First-principles data

- ZnO (wurtzite), Cd content 25% of cation sites, single-domain (0001) epitaxial film, +2% biaxial strain, alloy modeled by one Zn$_{36}$Cd$_{12}$O$_{48}$ SQS: LDA (remark: the same calculation in r2SCAN+rVV10 missed its lab check; the gap is narrow, which makes responses unsure) effective piezoelectric coefficient d$_{33}$,f of a clamped film along the film normal 10.88 pm/V
- wurtzite AlN with B on 4.17% of the cation sites, (0001) film at -2% biaxial strain, one quasi-random Al46B2N48 cell, single domain: r2SCAN+rVV10 (remark: this method missed its lab check) effective piezoelectric coefficient d$_{33}$,f of a clamped film along the film normal 2.44 pm/V
- Al$_{0.67}$Sc$_{0.33}$N (wurtzite), La content 16.7% of cation sites, single-domain (0001) epitaxial film, -3% biaxial strain, alloy modeled by one Al$_{24}$Sc$_{16}$La$_8$N$_{48}$ SQS: r2SCAN+rVV10 (remark: this method missed its lab check) effective piezoelectric coefficient d$_{33}$,f of a clamped film along the film normal 7.12 pm/V
- ZnO (wurtzite), Li content 25% and Sc content 25% of cation sites, 0 GPa, Zn$_{24}$Li$_{12}$Sc$_{12}$O$_{48}$ quasirandom supercell, single configuration, one polar domain: HSE06 (remark: the same calculation in r2SCAN+rVV10 missed its lab check) d33,f piezo coefficient of a clamped thin film (c-axis direction) 26.06 pm/V
- polar orthorhombic (Pca21) HfO$_2$ with Al on 6.25% of the cation sites and compensating vacancies on 1.56% of the O sites, film orientation (001), biaxial strain +1%, alloy model: one Hf$_{30}$Al$_2$O$_{63}$ SQS, domain state: single, tensor axes: 1 = long axis, 3 = P direction from the fluorite reference: PBEsol (remark: not checked against measurements) effective piezoelectric coefficient d$_{33}$,f of a clamped film along the film normal -4.15 pm/V
- polar orthorhombic (Pca21) ZrO$_2$ with Mg on 3.12% of the cation sites and compensating vacancies on 1.56% of the O sites, film orientation (001), biaxial strain +2%, alloy model: one Zr$_{31}$MgO$_{63}$ SQS, domain state: single, tensor axes: 1 = long axis, 3 = P direction from the fluorite reference: r2SCAN+rVV10 (remark: not checked against measurements) effective piezoelectric coefficient d$_{33}$,f of a clamped film along the film normal -6.12 pm/V
- polar orthorhombic (Pca21) HfO2 with La on 6.25% of the cation sites and Nb on 6.25% of the cation sites, (001) film at 0% biaxial strain, one quasi-random Hf28La2Nb2O64 cell, single domain, axis 1 the long one and 3 along the polarization as counted from fluorite: PBEsol (remark: not checked against measurements) effective piezoelectric coefficient d$_{33}$,f of a clamped film along the film normal -4.22 pm/V
- polar orthorhombic (Pca21) Hf$_{0.5}$Zr$_{0.5}$O$_2$, film orientation (111), biaxial strain -1%, alloy model: one Hf$_{16}$Zr$_{16}$O$_{64}$ SQS, domain state: single, tensor axes: 1 = long axis, 3 = P direction from the fluorite reference: LDA (remark: not checked against measurements) effective piezoelectric coefficient d$_{33}$,f of a clamped film along the film normal -2.21 pm/V
- polar orthorhombic (Pca21) Hf$_{0.5}$Zr$_{0.5}$O$_2$ with Y on 6.25% of the cation sites and compensating vacancies on 1.56% of the O sites, film orientation (001), biaxial strain +3%, alloy model: one Hf$_{15}$Zr$_{15}$Y$_2$O$_{63}$ SQS, domain state: single, tensor axes: 1 = long axis, 3 = P direction from the fluorite reference: LDA (remark: not checked against measurements) effective piezoelectric coefficient d$_{33}$,f of a clamped film along the film normal -7.13 pm/V
- GaN (wurtzite), Sc content 8.33% of cation sites, single-domain (0001) epitaxial film, 0% biaxial strain, alloy modeled by one Ga$_{44}$Sc$_4$N$_{48}$ SQS: r2SCAN+rVV10 (remark: this method missed its lab check) effective piezoelectric coefficient d$_{33}$,f of a clamped film along the film normal 2.80 pm/V
- polar orthorhombic (Pca21) ZrO$_2$ with Y on 6.25% of the cation sites and compensating vacancies on 1.56% of the O sites, film orientation (001), biaxial strain +3%, alloy model: one Zr$_{30}$Y$_2$O$_{63}$ SQS, domain state: single, tensor axes: 1 = long axis, 3 = P direction from the fluorite reference: r2SCAN+rVV10 (remark: not checked against measurements) effective piezoelectric coefficient d$_{33}$,f of a clamped film along the film normal -7.89 pm/V
- ZnO (wurtzite), Mg content 50% of cation sites, single-domain (0001) epitaxial film, +3% biaxial strain, alloy modeled by one Zn$_{24}$Mg$_{24}$O$_{48}$ SQS: PBEsol (remark: the same calculation in r2SCAN+rVV10 missed its lab check) effective piezoelectric coefficient d$_{33}$,f of a clamped film along the film normal 27.77 pm/V
- polar orthorhombic (Pca21) HfO$_2$ with In on 6.25% of the cation sites and compensating vacancies on 1.56% of the O sites, film orientation (001), biaxial strain +2%, alloy model: one Hf$_{30}$In$_2$O$_{63}$ SQS, domain state: single, tensor axes: 1 = long axis, 3 = P direction from the fluorite reference: PBEsol (remark: not checked against measurements) effective piezoelectric coefficient d$_{33}$,f of a clamped film along the film normal -5.00 pm/V
- Pca2₁ Hf$_{0.5}$Zr$_{0.5}$O$_2$ with an uncompensated oxygen-vacancy concentration of 1.56% of the O sublattice, film orientation (001), biaxial strain 0%, alloy model: one Hf$_{16}$Zr$_{16}$O$_{63}$ SQS, domain state: single, tensor axes: 1 = long axis, 3 = P direction from the fluorite reference: PBEsol (remark: not checked against measurements) effective piezoelectric coefficient d$_{33}$,f of a clamped film along the film normal -4.49 pm/V
- polar orthorhombic (Pca21) HfO$_2$ with Lu on 6.25% of the cation sites and compensating vacancies on 1.56% of the O sites, film orientation (001), biaxial strain 0%, alloy model: one Hf$_{30}$Lu$_2$O$_{63}$ SQS, domain state: single, tensor axes: 1 = long axis, 3 = P direction from the fluorite reference: PBEsol (remark: not checked against measurements) effective piezoelectric coefficient d$_{33}$,f of a clamped film along the film normal -3.17 pm/V
- wurtzite GaN with Sc on 16.7% of the cation sites, (0001) film at 0% biaxial strain, one quasi-random Ga40Sc8N48 cell, single domain: PBEsol (remark: the same calculation in r2SCAN+rVV10 missed its lab check) effective piezoelectric coefficient d$_{33}$,f of a clamped film along the film normal 3.94 pm/V
- AlN (wurtzite), Ca content 16.7% and Hf content 16.7% of cation sites, single-domain (0001) epitaxial film, -3% biaxial strain, alloy modeled by one Al$_{32}$Ca$_8$Hf$_8$N$_{48}$ SQS: LDA (remark: the same calculation in r2SCAN+rVV10 missed its lab check) effective piezoelectric coefficient d$_{33}$,f of a clamped film along the film normal 4.21 pm/V
- polar orthorhombic (Pca21) HfO2 with Y on 6.25% of the cation sites and compensating vacancies on 1.56% of the O sites, (111) film at -1% biaxial strain, one quasi-random Hf30Y2O63 cell, single domain, axis 1 the long one and 3 along the polarization as counted from fluorite: r2SCAN (remark: not checked against measurements) effective piezoelectric coefficient d$_{33}$,f of a clamped film along the film normal -2.45 pm/V
- AlN (wurtzite), Ca content 8.33% and Zr content 8.33% of cation sites, single-domain (0001) epitaxial film, -3% biaxial strain, alloy modeled by one Al$_{40}$Ca$_4$Zr$_4$N$_{48}$ SQS: r2SCAN+rVV10 (remark: this method missed its lab check) effective piezoelectric coefficient d$_{33}$,f of a clamped film along the film normal 2.93 pm/V
- polar orthorhombic (Pca21) ZrO$_2$ with Be on 3.12% of the cation sites and compensating vacancies on 1.56% of the O sites, film orientation (001), biaxial strain -2%, alloy model: one Zr$_{31}$BeO$_{63}$ SQS, domain state: single, tensor axes: 1 = long axis, 3 = P direction from the fluorite reference: r2SCAN (remark: not checked against measurements; functionals disagree widely) effective piezoelectric coefficient d$_{33}$,f of a clamped film along the film normal -4.36 pm/V
- GaN (wurtzite), Ca content 16.7% and Hf content 16.7% of cation sites, single-domain (0001) epitaxial film, 0% biaxial strain, alloy modeled by one Ga$_{32}$Ca$_8$Hf$_8$N$_{48}$ SQS: r2SCAN (remark: the same calculation in r2SCAN+rVV10 missed its lab check) effective piezoelectric coefficient d$_{33}$,f of a clamped film along the film normal 5.86 pm/V
- AlN (wurtzite), Zn content 8.33% and Si content 8.33% of cation sites, single-domain (0001) epitaxial film, -2% biaxial strain, alloy modeled by one Al$_{40}$Zn$_4$Si$_4$N$_{48}$ SQS: r2SCAN+rVV10 (remark: this method missed its lab check) effective piezoelectric coefficient d$_{33}$,f of a clamped film along the film normal 2.43 pm/V
- polar orthorhombic (Pca21) ZrO2 with La on 6.25% of the cation sites and compensating vacancies on 1.56% of the O sites, (001) film at +3% biaxial strain, one quasi-random Zr30La2O63 cell, single domain, axis 1 the long one and 3 along the polarization as counted from fluorite: PBEsol (remark: not checked against measurements) effective piezoelectric coefficient d$_{33}$,f of a clamped film along the film normal -9.06 pm/V
- polar orthorhombic Pca21 phase of HfO$_2$ in which aluminum replaces 12.5% of the cations, filling consecutive cation planes normal to c one at a time, and 3.12% of the oxygen atoms are removed for charge balance, mechanically free, Hf$_{28}$Al$_4$O$_{62}$ cell, monodomain, long axis as 1, polarization as 3, sign of P taken from the fluorite reference: HSE06 (remark: not checked against measurements) d33,f piezo coefficient of a clamped thin film (c-axis direction) -4.63 pm/V